We ran RPBE//rev-vdW-DF2 on H2O adsorbed on Rh(111) precovered with 11.9 F per nm² (1.01 nm² cell) (remark: the same calculation in rev-vdW-DF2 missed its lab check on clean surfaces) and found that its adsorbate binding energy (negative = attractive) is -0.77 eV and its change in E_ads with respect to the pristine surface (positive = less strongly bound) is -0.69 eV.
When HF adsorbed on Ru(0001) already carrying 11.8 F adatoms per square nanometre (in-plane cell area 1.02 nm²) is calculated with r²SCAN+rVV10//rev-vdW-DF2 (remark: the same calculation in rev-vdW-DF2 missed its lab check on clean surfaces; an adsorbed state may be short-lived), the adsorbate binding energy (negative = attractive) is -0.72 eV.
When AlCl3 adsorbed on the Al-terminated RuAl(100) surface pre-covered by 13.0 F nm⁻² (in-plane cell area 1.07 nm²) is calculated with RPBE//rev-vdW-DF2 (remark: the same calculation in rev-vdW-DF2 missed its lab check on clean surfaces; the surface itself rearranges; the layer rearranges into a higher form than its reference, and a lower one may exist), the adsorbate binding energy (negative = attractive) is -0.23 eV.
When Pt(MeCp)Me3 adsorbed on hydroxylated bixbyite In2O3(111), with 3.4 bridging OH per nm² (coverage 0.56 per nm², intact) is calculated with rev-vdW-DF2//r²SCAN+rVV10 (remark: not checked against measurements), the electronic adsorption energy ΔE_ads, exothermic negative is -0.77 eV.
When BH3 adsorbed on Mo(110) precovered with 2.3 acac per nm² (1.75 nm² cell, acac: acetylacetonate) is calculated with optB88-vdW//rev-vdW-DF2 (remark: the same calculation in rev-vdW-DF2 missed its lab check on clean surfaces; the layer has a lower arrangement that the search missed), the adsorbate binding energy (negative = attractive) is -2.73 eV.
We ran r²SCAN+rVV10 on NO adsorbed on bare GaAs(110) (coverage 0.74 per nm², intact) (remark: this method missed its lab check) and found that its electronic adsorption energy ΔE_ads, exothermic negative is -0.52 eV.
We ran rev-vdW-DF2 on BF3/Ir(100) (remark: this method missed its lab check) and found that its adsorbate binding energy (negative = attractive) is -0.20 eV and its ΔE_f (vs. HF(g), BH3(g), H2(g)) is -4.35 eV.